According to r2SCAN meta-GGA, Cd2Cu9Ca in P4/mbm (after r2SCAN structural relaxation) has a G/A (ballistic) across (001) of 0.594 ×10¹⁵ S/m², a G/A (ballistic) across (100) of 0.700 ×10¹⁵ S/m², a G/A (ballistic) across (110) of 0.682 ×10¹⁵ S/m², a G/A (ballistic) across (101) of 0.630 ×10¹⁵ S/m² and a G/A (ballistic) across (111) of 0.659 ×10¹⁵ S/m².

At the r2SCAN+rVV10 level, the reaction O-VOCl2* + H2O + H2O → O-VOCl(OH)* + HCl + H2O (co-reactant's ligand exchange; following O-H* + VOCl3 → O-VOCl2* + HCl; the grafted V is bonded to one O of the surface) on α-cristobalite SiO2(101) terminated by 4.9 non-geminal single silanol groups per nm² (cell cross-section 1.63 nm² parallel to the surface) (remark: this method missed its lab check on barriers) shows a barrier height referenced to the adsorbed state of 0.60 eV, a transition-state energy relative to the separated reactants of -0.68 eV, a reverse barrier height with respect to the products in their adsorbed state of 0.03 eV and an overall activation energy, largest rise from any state to a later one, with desorption included of 1.34 eV.

At the r2SCAN molecular dynamics level, one impact of a neutral 15 eV Ar atom on Cl:Si0.5Ge0.5(100)-2×1 with one terminal Cl on each of the two atoms of every dimer (0° incidence, line of flight 0.53 Å from Cl located 2.0 Å above the top and 1.22 Å from Ge located at the top, surface temperature 0 K, depths relative to the host's highest atom, below positive) (remark: one trajectory, not a mean) shows a nearest-neighbor distance dNN of the projectile at 1.3 fs of 3.68 Å, a nearest-neighbor distance dNN of the projectile at 8.9 fs of 3.04 Å, a nearest-neighbor distance dNN of the projectile at 16.6 fs of 2.41 Å, a nearest-neighbor distance dNN of the projectile at 25 fs of 1.88 Å, a nearest-neighbor distance dNN of the projectile at 29.2 fs of 1.77 Å and a nearest-neighbor distance dNN of the projectile at 41.7 fs of 2.18 Å.

According to rev-vdW-DF2, the reaction Al(CH3CH(CH2)CH3)2* + ZrCl4* → Al(CH3CH(CH2)CH3)2Cl* + ZrCl3* on Al-terminated D023-ZrAl3(110) (remark: this method puts whole depositions too far uphill) has an energy of reaction with all species adsorbed separately of 0.60 eV.

According to HSE06 hybrid DFT, the H–vacancy complex (H(i)–Va(O)) in zircon (ZrSiO4) (charge 0, spin 1/2, about Cs symmetry, nucleus: Zr with 7 O at 2.09 to 2.30 Å and 1 H at 2.36 Å, 3.76 Å from the atom with the most spin) (remark: this charge is never the stable one) has a site spin magnetisation (Voronoi-cell integration) of 0.139 electrons, a s-orbital spin population in the atom's PAW sphere of 0.015 electrons, a PAW-sphere p spin population of the atom of 0.002 electrons, an atomic d spin population ρd (PAW sphere) of 0.110 electrons and a f-electron spin density integrated over the atomic PAW sphere of 0.001 electrons.

According to r2SCAN+rVV10, the etch step (*Ge)GeF3 → *GeF + GeF2(g) (GeF2 leaving; once the site has reacted with 2 HF) on (110) surface of germanium with every outermost atom terminated by a single hydrogen atom (computational cell spanning 1.36 nm² in the surface plane) has a zero-point vibrational energy correction to the barrier of -0.04 eV.

At the r2SCAN with a full core hole level, an O atom (neighbours Ga at 1.82 Å (which has 4 O), Ga at 1.87 Å (4 O), In at 2.14 Å (5 O)) in non-crystalline In-Ga oxide of metal composition In:Ga = 1:2 (undefected host, quenched structure no. 7, broadening width 1 eV, energies corrected to reproduce the experimental peak in ZnO) (remark: not checked against measurements; a learned potential made the glass) shows an O K-edge XANES peak height (absolute cross section, peak 1 of 4) of 0.97 Mb, an absolute height of the 2nd of 4 peaks in the oxygen K-edge absorption spectrum of 1.08 Mb, a σ_abs at the 3rd of 4 O K-edge peaks of 0.95 Mb and an O K-edge absorption cross section at the 4th of 4 peaks of 0.63 Mb.

According to PBE0-D3(BJ)//ωB97X-D3(BJ), the gas-phase ion-pair formation e⁻ + V(NtBu)H3 → VH3⁻ + NtBu⁺ (rearranged) + e⁻ (remark: not checked against measurements; the double hybrid and the other functionals disagree) has a thermochemical threshold at 0 K of 8.37 eV.

At the rev-vdW-DF2 level, Si-terminated PtSi(011) (axes b < a < c) with 10.1 Si per nm² preadsorbed plus adsorbed atomic F (1.58 nm² of surface per periodic cell) shows a shortest F-Si distance (adsorbate F, surface Si) of 1.63 Å.

According to PBEsol ΔSCF on r2SCAN+rVV10 geometries, a surface O atom (bonded to 2 H and Hf; donating an H bond to Cl; 0.4 Å above the adsorbate-free surface's top heavy atom) beside intact adsorbed NbCl5 on hydroxylated monoclinic HfO2(-111), with 2.3 terminal OH and 2.3 bridging OH per nm² (coverage 0.76 per nm²) (remark: its lab check passed, but had no case like this; a bond of the surface opens) has an O 1s BE (vs. E_vac of the adsorbate-free surface, one-point calibration to experiment) of 538.73 eV and an O 1s chemical shift referenced to the substrate's own O 1s line of 3.38 eV.

At the rev-vdW-DF2 level, the overall reaction 5 Mo(C6H6)2(g) + 3 SiH4(g) ⟶ Mo5Si3(s) + 10 C6H6(g) + 6 H2(g) (remark: this method missed its lab check, putting depositions too far uphill) shows a reaction energy from total electronic energies of -11.02 eV, a ΔrG at 200 °C, pi = 1 bar for every gas of -16.39 eV, a ΔrG at 300 °C, pi = 1 bar for every gas of -17.48 eV and a ΔrG at 400 °C, pi = 1 bar for every gas of -18.57 eV.

At the r2SCAN meta-GGA level, Ir migration by the interstitial mechanism in Ti2CN in I41/amd (an ordered alloy) shows a Bader atomic charge of iridium in the transition-state configuration of -0.07 e, a μ(Ir) at the transition state of 0 Bohr magnetons, a relaxation volume at the saddle point of 28.3 Å3, a shortest Ir-N interatomic distance at the saddle point of 1.96 Å, a shortest Ir-C interatomic distance at the saddle point of 1.99 Å and a shortest Ir-Ti interatomic distance at the saddle point of 2.17 Å.

According to r2SCAN ΔSCF on r2SCAN+rVV10 geometries, a surface F atom (bonded to Zr of the adsorbate; 2.6 Å above the adsorbate-free surface's top heavy atom; one of 2 alike) beside reacted Zr(NMe2)4 (split into C4H12F2N2Zr (with F2 from the slab, with no bond to the surface) and 2 × C2H6N (on Si)) on Si(100)-(2×1), with one F on each dimer atom (coverage 0.85 per nm²) (remark: its lab check passed, but had no case like this; other products may be lower) has a F 1s BE (vs. E_vac of the adsorbate-free surface, one-point calibration to experiment) of 689.73 eV.

At the rev-vdW-DF2//r2SCAN+rVV10 level, B2H6 on the bare GaN(10-10) surface (coverage 1.01 × 10¹⁴ cm⁻², molecular state) (remark: not checked against measurements; at best metastable, as a reacted form is lower in r2SCAN+rVV10) shows a ΔE_ads (negative means binding) of -0.61 eV.

At the r2SCAN with HSE06 band edges level, Bi on As's site in luzonite Ga3AlAs4 in P-43m (an ordered alloy, in the growth that favours it most, with chemical potentials relative to the elements of 0 eV for Bi and -0.85 eV for As) (remark: the defect may not keep this charge in a larger cell; not checked against measurements) shows a formation energy at the VBM for charge state +1 of 1.06 eV.

At the PBEsol ΔSCF on r2SCAN+rVV10 geometries level, a surface Zn atom (bonded to 4 O, and to O of the adsorbate; 1.3 Å below the adsorbate-free surface's top heavy atom) beside reacted hexafluoroacetylacetone (enol) (split into C5HF6O2 (on Zn) and H (on O)) on hydroxylated wurtzite ZnO(10-10), with 3.0 terminal OH, 3.0 bridging OH and 3.0 H2O per nm² (coverage 0.75 per nm²) (remark: its lab check passed, but had no case like this; its calibration, in a metal, may not carry over; other products may be lower) shows a Zn 2p3/2 BE (vs. E_vac of the adsorbate-free surface, one-point calibration to experiment) of 1025.82 eV.

At the optB88-vdW//rev-vdW-DF2 level, MoO2Br2* → MoOBr2* + O* on I-precovered, Si-terminated tetragonal MoSi2(112) (5.6 I/nm²) (1.24 nm² of surface per periodic cell) (remark: the same calculation in rev-vdW-DF2 missed its lab check on clean surfaces' barriers; the barrier may be too high, as the path starts above the reactants' lowest state; the surface itself rearranges; the layer rearranges into a higher form than its reference, and a lower one may exist; the search may have missed a lower arrangement of the layer) shows an apparent activation barrier, referenced to the gas-phase reactant of -1.10 eV and a ΔΔE_TS (covered − clean, each vs. gas phase) of 1.63 eV.

According to r2SCAN molecular dynamics, the recoil ejection of Cl from the surface of (111) surface of aluminum, initially bare, with 1.2 chlorine atoms added per square nanometer (one trajectory with 4.799 eV imparted along the outward normal to the topmost atom, Cl, held to the surface by 1 Cl-Al bond, 0.83 nm² surface cell at 0 K) (remark: the fragment may still share charge with the slab where its flight was stopped) has a force pulling the Cl atom back toward the surface at 104.15 fs of 0.22 eV/Å.

At the HSE06 hybrid DFT level, the vacancy–Ga complex (Va(Al)–Ga(Al)) in AlN (aluminum nitride) (spin state with total moment 2 μB for defect charge +1 and 3 μB for defect charge 0) (remark: may be a broken-symmetry spin state; such energies were too low in their lab check) shows an Eem^vert (e⁻ capture, initial q = +1) of 4.14 eV, an E_abs for electron photoemission to the conduction band from q = 0 (vertical) of 5.03 eV, a vertical transition energy for radiative hole capture, initial charge state 0 of 0.56 eV and a Franck-Condon photoionization energy for hole release from charge +1 of 1.45 eV.

At the r2SCAN meta-GGA level, Y2O3 in Ia-3 (bixbyite-type structure, in tension along [110], other stresses relaxed) shows a volumetric strain at a tensile strain of 15% of 5.1 %, a volumetric strain at a tensile strain of 17.5% of 6.0 % and a volumetric strain at a tensile strain of 20% of 6.9 %.

According to r2SCAN+rVV10, a surface O atom (bonded to 2 Ga, and to Ga of the adsorbate; 2.1 Å below the adsorbate-free surface's top heavy atom) beside the adsorbed product of the step O-GaMe2* → O-Ga(CH2)* + CH4 (earlier: GaMe3 binds at O-H and loses Me as CH4) on hydroxylated β-Ga2O3(010), with 5.8 terminal OH and 5.8 bridging OH per nm² (coverage 0.73 per nm²) (remark: the product may have lower forms) has a smallest bonded O–Ga distance of 1.80 Å, a largest bonded O–Ga distance of 1.89 Å and a d(O–Ga_ads) of 1.83 Å.

According to r2SCAN ΔSCF, the Zn–Na complex (Zn(Cu)–Na(Cu)) in cuprite copper(I) oxide (charge -1, atom: Zn with 2 O at 2.05 Å and 4 Cu at 2.44 to 2.62 Å, part of the defect) (remark: such values missed their lab check, which had only other elements) has a Zn 2p initial-state CLS vs. Zn_Cu (q = +1) of -2.05 eV.

According to DFT (PBEsol), the band of the rock of CH3 bonded to N (the 2nd highest in wavenumber of 3 such; one mode per cell) at the reacting site after the step SiMe3(NMe2) → SiMe3* + NMe2* on clean (111) surface of copper (cell covering 0.9 square nanometres) (remark: not checked against measurements; the product may have lower forms) has an IR intensity per cell from the dynamic dipole normal to the surface of 0.0 km/mol.

At the r2SCAN meta-GGA level, Zn segregated at the Σ3 (112)[1-10] symmetric tilt grain boundary in fcc Rh (solute at the most compressed Rh site of the GB, 1 atom per 0.71 nm²) (remark: this method missed its lab check) shows an energy change on moving the solute from a substitutional site in bulk Rh to the segregation site of 0.04 eV.